Simulation summary

## Ag–Pt pair (neutral atoms, isolated), lowest electronic state obtained, classical binary collision, repulsive part of the potential only, energy in the centre-of-mass frame
scalar-relativistic CCSD(T) results
remark: not checked against measurements
momentum-transfer cross section at 100 eV: 5.45 Å²
momentum-transfer cross section at 300 eV: 3.57 Å²

## zincblende SiC, ruthenium on the silicon site (RuSi), uncharged defects at 1E20/cm3, 300 K, relaxation-time approx.
r2SCAN + T-matrix and Boltzmann transport results
remark: this method missed its lab check; may not be converged in the phonon mesh
frequency below which phonons contribute 50% of κ_L: 2.6 THz
phonon mean-free-path threshold below which 50% of heat conduction occurs: 920 nm

## clean (110)-oriented RuAl surface, Ru atom (bonded to 7 C, and to 2 Al and 2 Ru of the surface) of intact adsorbed Ru(EtCp)2, areal coverage of 1.00 per square nanometer
PBEsol ΔSCF on r2SCAN+rVV10 geometries results
remark: not checked against measurements; partly dissociated, with a bond stretched by over 18%; at best metastable, as a reacted form is lower; less sure for a transition metal in a compound
core-level Ru 3d5/2 binding-energy shift (relative to Ru bonded to 10 C in gaseous Ru(EtCp)2, after adding the adsorbate-free surface's work function): -0.99 eV

## oxygen interstitial in melt-quenched amorphous InGaZnO4 (3 K/ps), at a site where it rests at charge 0 as a peroxide ion, with O bonded to Zn at 1.97 Å, Ga at 2.11 Å, In at 2.29 Å, and O bonded to Zn at 2.08 Å, Zn at 2.14 Å, Fermi level at the conduction band minimum, against ½O2
HISS results
remark: a learned potential made the glass; not checked against measurements, and a related check on crystals missed; a single hole may be bound too weakly; one site in one model
formation energy of the defect in the -1 charge state: -0.17 eV

## substitutional Cl on the O site in amorphous In-Zn-O (In:Zn = 1:1), averaged over sites, E_F = CBM, ½Cl2 and ½O2 references
HISS results
remark: a learned potential made the glass; not checked against measurements; some sites trap no further electrons
formation energy of the defect in the +1 charge state: 1.56 eV

## AlHCl2/Al3Ta(110) (Al-terminated)
optB88-vdW//rev-vdW-DF2 results
remark: the same calculation in rev-vdW-DF2 missed its lab check
ΔE_ads (negative for stable adsorption): -2.14 eV
formation energy relative to Al(s), HCl(g) and H2(g): -4.05 eV

## Au(110) substrate with a pseudomorphic Ir coating
rev-vdW-DF2 results
remark: the same calculation in r2SCAN+rVV10 missed its lab check on wetting; two layers have merged into one denser, buckled layer; includes a change of the substrate itself; a form with a torn or sheared substrate is lower
energy per atom to add ML 2, referenced to strain-free bulk metal: 0.00 eV

## OH-terminated amorphous SiO2 (4.1 OH nm⁻²), reaction O-H* + Hf(NO3)4 → O-Hf(NO3)3* + HNO3 at a full inhibitor layer of bis(dimethylamino)dimethylsilane (bound by SiMe2(NMe2)2 + H* → SiC4H12N* + C2H7N; 2.1 per nm²), 1.45 nm² supercell
rev-vdW-DF2//r2SCAN+rVV10 results
remark: not checked against measurements; one patch of a glass that a learned potential made; the slab has a lower form
ΔE_rxn (separated reactants → separated products): 0.88 eV